DFT results

PBEsol (partly with r2SCAN force constants) + T-matrix run on 4H-SiC [P6_3mc], Sb dopant on a Si site, 4H host, defect with net charge +1 on the hexagonal silicon lattice site (remark: not checked against measurements; the defect's scattering is probably a little low; a charged defect's resonance can depend on the cell's size; from a small supercell, whose images affect the defect strongly) finished: lowest resonant phonon-scattering frequency (sharp or broad, from the scattering phase shifts) = 4.7 THz
r2SCAN + T-matrix run on wurtzite AlN [P63mc], C on Al's site, charge -1, C relaxed off the site (remark: not checked against measurements; the defect's scattering is probably a little low; a charged defect's resonance can depend on the cell's size) finished: lowest resonant phonon-scattering frequency (sharp or broad, from the scattering phase shifts) = 6.7 THz
r2SCAN + T-matrix run on monoclinic ZrO2 [P21/c], Ga on Zr's site, charge -1 (remark: not checked against measurements; the defect's scattering is probably a little low; a charged defect's resonance can depend on the cell's size; the host's anharmonic force constants fit less well than usual) finished: lowest resonant phonon-scattering frequency (sharp or broad, from the scattering phase shifts) = 6.6 THz
PBEsol (partly with r2SCAN force constants) + T-matrix run on ZnInGaO4 [R3m], Cr on In's site, ordered model, neutral, 3 unpaired electrons (remark: not checked against measurements; leaves out scattering by the defect's spin or reorientation; the real, disordered material conducts heat much less well) finished: lowest resonant phonon-scattering frequency (sharp or broad, from the scattering phase shifts) = 3.9 THz
r2SCAN + T-matrix run on MgO [Fm-3m], Sb on Mg's site, charge +3 (remark: not checked against measurements; the defect's scattering is probably a little low; a charged defect's resonance can depend on the cell's size) finished: lowest resonant phonon-scattering frequency (sharp or broad, from the scattering phase shifts) = 5.1 THz
PBEsol (partly with r2SCAN force constants) + T-matrix run on zinc-blende GaP [F-43m], interstitial Cu, charge +1 (remark: not checked against measurements; the defect's scattering is probably a little low; a charged defect's resonance can depend on the cell's size) finished: lowest resonant phonon-scattering frequency (sharp or broad, from the scattering phase shifts) = 1.9 THz
HSE06 (partly with r2SCAN force constants) + T-matrix run on cubic BN, As interstitial defect, in the q = +3 charge state (remark: not checked against measurements; the defect's scattering is probably a little low; a charged defect's resonance can depend on the cell's size) finished: lowest resonant phonon-scattering frequency (sharp or broad, from the scattering phase shifts) = 8.1 THz
HSE06 (partly with r2SCAN force constants) + T-matrix run on sapphire (Al2O3), P dopant on an Al site, charge-neutral (remark: not checked against measurements) finished: lowest resonant phonon-scattering frequency (sharp or broad, from the scattering phase shifts) = 6.2 THz